{"formula": "amorphous InGaZnO4", "case": "O atom (bonded to 1 In and 2 Zn; to 1 In, 1 Ga and 2 Zn without the defect; 3.49 Å from the defect) at interstitial H (charge +1; as a hydroxyl; nearest metals Ga at 2.4 Å, Zn at 2.6 Å, Ga at 2.6 Å, Ga at 3.1 Å and Zn at 3.1 Å)", "xc": "DFT (r2SCAN)", "remark": "not checked against measurements; a learned potential made the glass; without the cell's charged background, about 0.2 eV higher per unit of positive charge; with the core hole its sign may differ", "O 1s binding energy shift without final-state effects, relative to the O average in the defect-free film [eV]": -0.24, "initial-state ΔBE(O 1s) vs. the same atom without the defect [eV]": -0.15}